platinum tetrafluoride (PtF4) in Fdd2 | r²SCAN | phonon contribution to the Helmholtz free energy (T = 50 K) 59 meV/atom | phonon contribution to the Helmholtz free energy (T = 100 K) 56 meV/atom | phonon contribution to the Helmholtz free energy (T = 200 K) 44 meV/atom | phonon contribution to the Helmholtz free energy (T = 298 K) 23 meV/atom | phonon contribution to the Helmholtz free energy (T = 600 K) -77 meV/atom | phonon contribution to the Helmholtz free energy (T = 1000 K) -265 meV/atom
MgSb4Te7 in P-3m1 | r2SCAN and r2SCAN+rVV10 | total (electronic + ionic) dielectric constant 104.0